First-principles data

crystal, case, functional, remark, result
reaction Pt(acac)* + H* → Pt* + Hacac* on Pt(111), "Hacac: acetylacetone (enol), acac: acetylacetonate", harmonic transition-state theory on optB88-vdW//rev-vdW-DF2, "the same calculation in rev-vdW-DF2 missed its lab check on barriers; the saddle is only one stage's, and another may be higher; DFT didn't follow the whole path", "log10 of the forward rate constant in site⁻¹ s⁻¹ at 200 °C and unit coverages 4.7; log10 of the forward rate constant in site⁻¹ s⁻¹ at 300 °C and unit coverages 5.8; log10 of the forward rate constant in site⁻¹ s⁻¹ at 400 °C and unit coverages 6.6; log₁₀(k_−1/s⁻¹), reverse step, per site with θ = 1 for each reacting adsorbate, T = 300 °C 11.6"
CCN(ads) → C2(ads) + N(ads) on Ni-terminated δ-Ni2Si(100) (axes b < a < c), -, harmonic transition-state theory on optB88-vdW//rev-vdW-DF2, the same calculation in rev-vdW-DF2 missed its lab check on barriers, "log10 k_fwd (s⁻¹) at 200 °C -6.7; log10 k_fwd (s⁻¹) at 300 °C -3.4; log10 k_fwd (s⁻¹) at 400 °C -1.0; log₁₀(k_−1/s⁻¹), reverse step, per site with θ = 1 for each reacting adsorbate, T = 300 °C -1.3"
dissociation of adsorbed CH4 into adsorbed CH3 and H on Ir(211), -, harmonic transition-state theory on rev-vdW-DF2, this method missed its lab check on barriers, "log10 k_fwd (s⁻¹) at 200 °C 10.5; log10 k_fwd (s⁻¹) at 300 °C 10.7; log10 k_fwd (s⁻¹) at 400 °C 10.9; log₁₀(k_−1/s⁻¹), reverse step, per site with θ = 1 for each reacting adsorbate, T = 300 °C 4.4; log10 of the reactive uptake coefficient per gas-surface collision at T = 300 °C -1.1"
"SiI3CH2CHCH2* ⟶ SiI2CH2CHCH2* + I* at the Si-terminated (011) facet of RhSi (MnP structure type, lattice constants b < a < c)", -, harmonic transition-state theory on r2SCAN+rVV10//rev-vdW-DF2, the same calculation in rev-vdW-DF2 missed its lab check on barriers, "log10 k_fwd (s⁻¹) at 200 °C 2.8; log10 k_fwd (s⁻¹) at 300 °C 4.5; log10 k_fwd (s⁻¹) at 400 °C 5.8; log₁₀(k_−1/s⁻¹), reverse step, per site with θ = 1 for each reacting adsorbate, T = 300 °C -10.2; log10 of the reactive uptake coefficient per gas-surface collision at T = 300 °C -1.5"
CH3N(CH2)CHCH(CH3)O(a) → CH3CH(O)CHN(CH2)CH2(a) + H(a) on the Si-terminated (111) face of NiSi2, -, harmonic transition-state theory on RPBE//rev-vdW-DF2, "the barrier may be too low, as DFT didn't follow the whole path", "log10 k_fwd (s⁻¹) at 200 °C 3.5; log10 k_fwd (s⁻¹) at 300 °C 5.0; log10 k_fwd (s⁻¹) at 400 °C 6.1; log₁₀(k_−1/s⁻¹), reverse step, per site with θ = 1 for each reacting adsorbate, T = 300 °C 5.5"
reaction Co(iPr-amd)2* → Co(iPr-amd)* + iPr-amd* on Al/Co-terminated CoAl(110), "iPr-amd: N,N'-diisopropylacetamidinate", harmonic transition-state theory on optB88-vdW//rev-vdW-DF2, the same calculation in rev-vdW-DF2 missed its lab check on barriers; the program warned about an electronic state; the saddle has no imaginary mode on a rigid slab; DFT didn't follow the whole path, "log10 k_fwd (s⁻¹) at 200 °C 2.1; log10 k_fwd (s⁻¹) at 300 °C 3.5; log10 k_fwd (s⁻¹) at 400 °C 4.5; log₁₀(k_−1/s⁻¹), reverse step, per site with θ = 1 for each reacting adsorbate, T = 300 °C -4.5"
the reaction AlH3(N(CH3)3)* → AlH3* + N(CH3)3* on Mo(110), -, harmonic transition-state theory on rev-vdW-DF2, "this method missed its lab check on barriers; the barrier may be too low, as DFT didn't follow the whole path; it probably has a faster way to split", "log10 k_fwd (s⁻¹) at 200 °C -1.0; log10 k_fwd (s⁻¹) at 300 °C 1.4; log10 k_fwd (s⁻¹) at 400 °C 3.1; log₁₀(k_−1/s⁻¹), reverse step, per site with θ = 1 for each reacting adsorbate, T = 300 °C 5.5; log10 of the reactive uptake coefficient per gas-surface collision at T = 300 °C 0.0"
NH2(a) → NH(a) + H(a) on the Si-terminated (110) face of Mo3Si, -, harmonic transition-state theory on rev-vdW-DF2, this method missed its lab check on barriers, "log10 k_fwd (s⁻¹) at 200 °C -0.5; log10 k_fwd (s⁻¹) at 300 °C 1.8; log10 k_fwd (s⁻¹) at 400 °C 3.5; log₁₀(k_−1/s⁻¹), reverse step, per site with θ = 1 for each reacting adsorbate, T = 300 °C 4.5"
fragmentation of adsorbed SiICH3 into CH3 and SiI adspecies on Si-terminated NbSi2(10-12), -, harmonic transition-state theory on rev-vdW-DF2, this method missed its lab check on barriers; the surface itself rearranges, log10 k_fwd (s⁻¹) at 200 °C 0.3; log10 k_fwd (s⁻¹) at 300 °C 2.4; log10 k_fwd (s⁻¹) at 400 °C 3.8
decomposition of adsorbed cyclic CH(SiI)CHCHCHCH to adsorbed cyclopentadienyl and adsorbed SiI on the silicon-terminated (011) surface of PtSi (axes ordered b < a < c), -, harmonic transition-state theory on RPBE//rev-vdW-DF2, -, "log10 k_fwd (s⁻¹) at 200 °C 7.6; log10 k_fwd (s⁻¹) at 300 °C 8.7; log10 k_fwd (s⁻¹) at 400 °C 9.5; log₁₀(k_−1/s⁻¹), reverse step, per site with θ = 1 for each reacting adsorbate, T = 300 °C 9.9"
"loss of one I atom from adsorbed AlI3 to the Al/Rh-terminated RhAl(110) surface, leaving AlI2* and I*", -, harmonic transition-state theory on r2SCAN+rVV10//rev-vdW-DF2, "the same calculation in rev-vdW-DF2 missed its lab check on barriers; it probably has a faster way to split; no saddle, as the path falls straight to the products", log10 k_fwd (s⁻¹) at 200 °C 13.0; log10 k_fwd (s⁻¹) at 300 °C 13.1; log10 k_fwd (s⁻¹) at 400 °C 13.1; log10 of the reactive uptake coefficient per gas-surface collision at T = 300 °C 0.0
SiH2CH3* → CH3* + SiH2* on Si-terminated IrSi(011) (b < a < c), -, harmonic transition-state theory on optB88-vdW//rev-vdW-DF2, the same calculation in rev-vdW-DF2 missed its lab check on barriers, "log10 k_fwd (s⁻¹) at 200 °C 3.1; log10 k_fwd (s⁻¹) at 300 °C 4.8; log10 k_fwd (s⁻¹) at 400 °C 6.0; log₁₀(k_−1/s⁻¹), reverse step, per site with θ = 1 for each reacting adsorbate, T = 300 °C 2.1"
CH3CH2CH3* -> CH3CHCH3* + H* on γ-TiAl(110) with Al termination, -, harmonic transition-state theory on RPBE//rev-vdW-DF2, "the reactant is unbound in this method, so this means little", log10 k_fwd (s⁻¹) at 200 °C -6.0; log10 k_fwd (s⁻¹) at 300 °C -2.9; log10 k_fwd (s⁻¹) at 400 °C -0.7
reaction chd* → cyclo[CH2CHCHCHCHCH]* + H* on Si-terminated tetragonal WSi2(112), "chd: 1,3-cyclohexadiene", harmonic transition-state theory on r2SCAN+rVV10//rev-vdW-DF2, the same calculation in rev-vdW-DF2 missed its lab check on barriers, "log10 k_fwd (s⁻¹) at 200 °C -0.3; log10 k_fwd (s⁻¹) at 300 °C 2.3; log10 k_fwd (s⁻¹) at 400 °C 4.1; log₁₀(k_−1/s⁻¹), reverse step, per site with θ = 1 for each reacting adsorbate, T = 300 °C 1.7; log10 of the reactive uptake coefficient per gas-surface collision at T = 300 °C 0.0"
decomposition of adsorbed RuF to Ru and F adatoms on Ru(0001) precovered with 3.9 × 10¹⁴ C atoms/cm², A = 1.02 nm², harmonic transition-state theory on rev-vdW-DF2, this method missed its lab check on clean surfaces' barriers; the search may have missed a lower arrangement of the layer, "log10 k_fwd (s⁻¹) at 200 °C 0.6; log10 k_fwd (s⁻¹) at 300 °C 2.7; log10 k_fwd (s⁻¹) at 400 °C 4.2; log₁₀(k_−1/s⁻¹), reverse step, per site with θ = 1 for each reacting adsorbate, T = 300 °C 11.2"
on-surface decomposition Al(CH3CH(CH2)CH3)* → Al* + CH3CH(CH2)CH3* over Al/Ni-terminated NiAl(110), -, harmonic transition-state theory on optB88-vdW//rev-vdW-DF2, the same calculation in rev-vdW-DF2 missed its lab check on barriers; the saddle has no imaginary mode on a rigid slab, "log10 k_fwd (s⁻¹) at 200 °C -3.4; log10 k_fwd (s⁻¹) at 300 °C -0.7; log10 k_fwd (s⁻¹) at 400 °C 1.2; log₁₀(k_−1/s⁻¹), reverse step, per site with θ = 1 for each reacting adsorbate, T = 300 °C 10.2"